monoclinic zirconia, N-for-O substitution neighboring a Cl-for-O substitution, defect charge +1, S = 1/2, O positions (3 × Zr, d_avg = 2.09 Å) and (3 × Zr, d_avg = 2.09 Å), ~C1 point symmetry
functional: r2SCAN on HSE06 geometries
remark: this charge is never the stable one
net spin magnetization summed over all Cl sites: 0.00 electrons
net spin magnetization summed over all N sites: 0.84 electrons
net spin magnetization summed over all O sites: 0.17 electrons
net spin magnetization summed over all Zr sites: -0.01 electrons